Simulation summary

compound, case, theory, remark, result
"Al2O3 (amorphous, 7.2 surface OH per nm²)", "C atom (bonded to 3 H and C; one of 8 alike) of intact adsorbed Hf(OiPr)4, at a coverage of 0.45/nm²", r2SCAN on r2SCAN+rVV10 geometries, "one small patch, and a learned potential made the glass; the surface is metastable, as it has a lower form", ground-state QTAIM charge of C -0.02 e; q_Bader(C) with the core hole (hole charge included) -1.14 e; gain in QTAIM electron population of the adsorbate due to the core hole (exaggerates the charge transfer) 0.07; max–min spread in initial-state C 1s chemical shifts among like atoms 0.56 eV
"hydroxylated α-cristobalite SiO2(101) (single silanols, 4.9 OH/nm²)", "C atom (in CHMnO2; bonded to H and 2 O) of the adsorbed product of the step O-Mn(EtCp)* + HCOOH → O-Mn(O2CH)* + EtCpH (earlier: Mn(EtCp)2 binds at O-H and loses EtCp as EtCpH), at a coverage of 0.61/nm²", r2SCAN on r2SCAN+rVV10 geometries, "the product may have lower forms; less sure, as electrons probably drifted into a level that the hole pulls down", q_Bader(C) with the core hole (hole charge included) 0.51 e; gain in QTAIM electron population of the adsorbate due to the core hole (exaggerates the charge transfer) 0.22
bare 4H-SiC(11-20), "C atom (in C4H12NSi; bonded to 3 H and Si; one of 2 alike) of reacted SiMe3(NMe2) (split into C4H12NSi (on C and Si) and CH3 (on Si)), coverage 0.93 per nm²", r2SCAN on r2SCAN+rVV10 geometries, other products may be lower, ground-state QTAIM charge of C -0.71 e; q_Bader(C) with the core hole (hole charge included) -1.42 e; gain in QTAIM electron population of the adsorbate due to the core hole (exaggerates the charge transfer) 0.21